DFT results

crystal & space group & system & theory & remark & result \\
\hline
Al(CH3)3 adsorbed on Al-terminated RuAl(100) precovered with 1.9 dmbd per nm² & - & 1.61 nm² cell, dmbd: 2,3-dimethylbutadiene & rev-vdW-DF2 & this method missed its lab check on clean surfaces; the clean surface's cell may differ in width & change in adsorbate binding energy from the clean surface (positive = weakened, negative = strengthened) 0.38 eV \\
α-cristobalite SiO2(101) with 4.9 single silanols per nm² & - & band of the O-H stretch of weakly hydrogen-bonded OH bonded to Si (4 modes per cell) at the reacting site after the step O-H* + MoOCl4 → O-MoOCl3* + HCl, 1.6 nm² cell & r2SCAN+rVV10 & the product may have lower forms & average length of the stretching bonds 0.964 Å; axial component of the bond's Cartesian interatomic force constant 48.6 eV/Å²; hydrogen-bond length from H to Cl or O 2.53 Å \\
titanium nitride & Fm-3m, no. 225 & ordered alloy with B substituting for 1 of 8 N atoms, neutral Ti8N7B cell of symmetry Fm-3m, in tension along [100], other stresses relaxed & RPBE & - & σ_true (tension, ε = 1%) 4.29 GPa; σ_true (tension, ε = 2.5%) 9.84 GPa; σ_true (tension, ε = 5%) 17.0 GPa; σ_true (tension, ε = 7.5%) 21.9 GPa; σ_true (tension, ε = 10%) 24.7 GPa; σ_true (tension, ε = 12.5%) 25.8 GPa \\
wurtzite gallium nitride & P6_3mc, no. 186 & Zn-Mn pair (Zn_Ga–Mn_Ga), charge 0, spin 3/2, about Cs symmetry, nucleus: N with 1 Mn at 1.81 Å, 2 Ga at 1.97 Å and 1 Zn at 2.13 Å, 1.81 Å from the atom with the most spin & PBEsol on HSE06 geometries & - & ¹⁴N Fermi contact hyperfine constant -2.30 MHz; ¹⁴N dipolar HFCC A_dip (A∥ = A_iso + 2A_dip) -1.25 MHz; ¹⁴N nuclear quadrupole coupling constant 0.81 MHz; Voronoi spin population of the atom -0.007 electrons \\